First-principles data

| formula | space group | theory | result |
|---|---|---|---|
| Zr6ZnBi2 | P-62m | DFT (r2SCAN) | minimum Zr–Zn interatomic distance 2.69 Å; minimum Zr–Bi interatomic distance 3.03 Å |
| Ba$_3$NbP$_3$O | Pnma | r²SCAN+rVV10 | minimum Nb–O interatomic distance 1.88 Å; minimum Nb–P interatomic distance 2.38 Å; minimum Ba–O interatomic distance 2.62 Å |
| CaC$_2$S$_2$O$_6$F$_6$ | R-3 | r²SCAN+rVV10 | minimum C–F interatomic distance 1.33 Å; minimum S–O interatomic distance 1.45 Å; minimum Ca–O interatomic distance 2.32 Å |
| YRu$_4$P$_{12}$ | Im-3 | DFT (r2SCAN) | first-neighbor distance r(P–P) 2.30 Å; minimum Ru–P interatomic distance 2.35 Å; minimum Y–P interatomic distance 3.10 Å |
| BiPaSe$_4$ | P2/m | r²SCAN+rVV10 | minimum Pa–Se interatomic distance 2.74 Å; minimum Bi–Se interatomic distance 2.93 Å |
| NdTe$_3$ | Cmcm | r²SCAN+rVV10 | first-neighbor distance r(Te–Te) 3.09 Å; minimum Nd–Te interatomic distance 3.23 Å |
| LaRhC2 | P41 | DFT (r2SCAN) | first-neighbor distance r(C–C) 1.35 Å; minimum Rh–C interatomic distance 2.07 Å; minimum La–C interatomic distance 2.83 Å |
| AgZn$_3$InS$_5$ | P1 | DFT (r2SCAN) | minimum Zn–S interatomic distance 2.30 Å; minimum In–S interatomic distance 2.45 Å; minimum Ag–S interatomic distance 2.53 Å |
| 2H-CuAlO$_2$ | P6$_3$/mmc | DFT (r2SCAN) | minimum Cu–O interatomic distance 1.86 Å; minimum Al–O interatomic distance 1.90 Å |
| AgAuBr2Cl2 | C2/c | r²SCAN+rVV10 | minimum Au–Cl interatomic distance 2.31 Å; minimum Au–Br interatomic distance 2.46 Å; minimum Ag–Cl interatomic distance 2.70 Å |
| Ca$_3$PtZn$_3$ | C2/m | DFT (r2SCAN) | first-neighbor distance r(Zn–Zn) 2.54 Å; minimum Pt–Zn interatomic distance 2.55 Å; minimum Ca–Zn interatomic distance 3.03 Å; minimum Ca–Pt interatomic distance 3.06 Å |
| Ti4CO | I41md | DFT (r2SCAN) | minimum Ti–O interatomic distance 2.06 Å; minimum Ti–C interatomic distance 2.09 Å |
| SrPbBr$_4$ | P2/m | r²SCAN+rVV10 | minimum Pb–Br interatomic distance 3.04 Å; minimum Sr–Br interatomic distance 3.04 Å |
| La2CuO4 | Cmce | DFT (r2SCAN) | minimum Cu–O interatomic distance 1.91 Å; minimum La–O interatomic distance 2.33 Å |
| Nb$_4$VS$_8$ | P6$_3$/mmc | DFT (r2SCAN) | minimum V–S interatomic distance 2.44 Å; minimum Nb–S interatomic distance 2.45 Å |
| Ba$_2$AlSn$_2$ | C2/m | DFT (r2SCAN) | minimum Al–Sn interatomic distance 2.63 Å; minimum Ba–Sn interatomic distance 3.64 Å; minimum Ba–Al interatomic distance 3.66 Å |